Calculated properties

## gaseous WO2(OH)(OtBu)⁺, doublet, cation of: (tert-butoxo)(hydroxo)dioxotungsten
ωB97X-D3(BJ) results
shortest W-O distance (center to ligand): 1.687 Å
longest W-O distance (center to ligand): 1.976 Å
smallest O-W-O angle: 104 degrees
largest O-W-O angle: 114 degrees

## the aqueous cleavage of the Ge-Ge bond of Ge(GeH3)(OH)2-GeH3 (a cluster model of germanium) by water (helped by H3PO4), 3 further explicit waters, etchant at 1 mol/L, direct path with no adduct
r2SCAN-D4/SMD//B3LYP-D4 results
remark: this method missed its lab check; in ωB97M-V/SMD it lies below a neighboring minimum, so is no barrier from that side
Gibbs energy of the first transition state relative to the separated reactants (Ge-O forms, Ge-Ge breaks and H transfer, 25 °C): 124.5 kJ/mol